DFT results

Task: estimate the r2SCAN result for Cs1 O4 Os1 (space group I4_1/a).
Answer: minimum Os–O interatomic distance 1.74 Å and minimum Cs–O interatomic distance 3.12 Å

Task: estimate the r2SCAN+U result for Ba1 Cs1 F6 Ti1 (space group Imma).
Answer: minimum Ti–F interatomic distance 1.95 Å, minimum Ba–F interatomic distance 2.52 Å and minimum Cs–F interatomic distance 2.96 Å

Task: estimate the r2SCAN+rVV10 result for Ca2 S6 Tl3 U1 (space group C2/m).
Answer: minimum U–S interatomic distance 2.62 Å, minimum Ca–S interatomic distance 2.82 Å and minimum Tl–S interatomic distance 3.15 Å

Q: What does r2SCAN give for Al1 N7 O2 Ra1 Si5 (space group P1)?
A: The minimum Si–O interatomic distance is 1.62 Å, the minimum Si–N interatomic distance is 1.68 Å, the minimum Al–O interatomic distance is 1.78 Å and the minimum Ra–N interatomic distance is 2.85 Å.

Task: estimate the r2SCAN result for Bi2 Cl1 O4 Tm1 (space group P4/mmm).
Answer: minimum Bi–O interatomic distance 2.22 Å, minimum Tm–O interatomic distance 2.34 Å and minimum Bi–Cl interatomic distance 3.37 Å

Task: estimate the r2SCAN result for Ca4Co3C5 (space group P-1).
Answer: shortest C–C distance 1.30 Å, minimum Co–C interatomic distance 1.82 Å and minimum Ca–C interatomic distance 2.56 Å

Task: estimate the r2SCAN+rVV10 result for Ag2 Br2 Cs1 F1 (space group P2_1/m).
Answer: minimum Ag–F interatomic distance 2.36 Å, minimum Ag–Br interatomic distance 2.69 Å and minimum Cs–F interatomic distance 2.84 Å

Q: What does r2SCAN+rVV10 give for C2H5ClN4 (space group P2_1/c)?
A: The minimum H–N interatomic distance is 1.02 Å, the minimum C–H interatomic distance is 1.08 Å, the minimum C–N interatomic distance is 1.31 Å and the minimum H–Cl interatomic distance is 2.00 Å.

Task: estimate the r2SCAN result for Ba1 O4 Os1 Rb2 (space group I-4).
Answer: minimum Os–O interatomic distance 1.89 Å, minimum Rb–O interatomic distance 2.69 Å and minimum Ba–O interatomic distance 2.83 Å

Q: What does r2SCAN give for In1 Sn2 Sr8 (space group C2/m)?
A: The minimum Sr–Sn interatomic distance is 3.35 Å and the minimum Sr–In interatomic distance is 3.43 Å.

Q: What does r2SCAN+rVV10 give for C14H14Br2N6O (space group P-1)?
A: The minimum H–O interatomic distance is 0.98 Å, the minimum H–N interatomic distance is 1.03 Å, the minimum C–H interatomic distance is 1.08 Å, the minimum C–N interatomic distance is 1.32 Å, the shortest C–C distance is 1.38 Å and the minimum C–Br interatomic distance is 1.89 Å.

Task: estimate the r2SCAN result for Cr3 Ni5 (space group Cmmm).
Answer: minimum Cr–Ni interatomic distance 2.50 Å, shortest Ni–Ni distance 2.51 Å and shortest Cr–Cr distance 2.52 Å

Q: What does r2SCAN+U give for Cl6 Pb1 U1 (space group P-31c)?
A: The minimum U–Cl interatomic distance is 2.64 Å and the minimum Pb–Cl interatomic distance is 2.90 Å.

Task: estimate the r2SCAN+rVV10 result for Bi1 In2 Sr1 (space group P4/mmm).
Answer: shortest In–In distance 3.38 Å and minimum Sr–Bi interatomic distance 3.38 Å

Q: What does r2SCAN+U+rVV10 give for Cl7 Cr2 Tl3 (space group I4/mmm)?
A: The minimum Cr–Cl interatomic distance is 2.46 Å and the minimum Tl–Cl interatomic distance is 3.14 Å.

Task: estimate the r2SCAN+U result for O12 P3 V2 (space group P-1).
Answer: minimum P–O interatomic distance 1.51 Å and minimum V–O interatomic distance 1.81 Å